Computed values

When a Zn atom (bonded to 4 O at 1.96 to 2.03 Å) in amorphous In-Ga-Zn oxide (In:Ga:Zn = 5:1:6) (defect-free, quenched sample 5) is calculated with LAK on r2SCAN geometries (remark: such values missed their lab check; a learned potential made the glass), the quadrupole coupling C_Q of ⁶⁷Zn is 16.3 MHz.
When a Zn atom (bonded to 4 O; 3.81 Å from the defect) at an O vacancy (charge 0; the missing O was bonded to 3 Ga; nearest metals Ga at 1.3 Å, Ga at 1.8 Å, Ga at 2.9 Å, Zn at 3.4 Å and Ga at 3.5 Å) in amorphous GaZnO_x (Ga/Zn = 2/1) is calculated with LAK on r2SCAN geometries (remark: such values missed their lab check; a learned potential made the glass; includes a lasting rearrangement of the glass), the quadrupole coupling C_Q of ⁶⁷Zn is -16.7 MHz.
We ran HSE06 on r2SCAN geometries on a Zn atom (bonded to 4 O; 2.57 Å from the defect) at interstitial H (charge -1; as a hydroxyl; nearest metals Zn at 2.4 Å, Zn at 2.4 Å, Zn at 2.5 Å, Zn at 2.6 Å and Zn at 2.6 Å) in amorphous InZnO_x (In/Zn = 1/5) (remark: such values missed their lab check; a learned potential made the glass; it may ionize in a larger cell; metals trap two of the electrons, and in HSE06 such forms are almost never as stable as charge +1; includes a lasting rearrangement of the glass) and found that its quadrupole coupling C_Q of ⁶⁷Zn is 21.0 MHz.
When a Zn atom (bonded to 4 O; 3.55 Å from the defect) at an O vacancy (charge +2; the missing O was bonded to 1 In, 1 Ga and 1 Zn; nearest metals Ga at 2.0 Å, Zn at 2.3 Å, In at 2.8 Å, Ga at 3.1 Å and Zn at 3.1 Å) in amorphous multicomponent oxide with In, Ga and Zn cations in a mole ratio of 1:4:1 is calculated with r2SCAN (remark: such values missed their lab check; a learned potential made the glass; includes a lasting rearrangement of the glass; the sign means little, as η is near 1), the quadrupole coupling C_Q of ⁶⁷Zn is -20.2 MHz and the field-gradient asymmetry η is 0.97.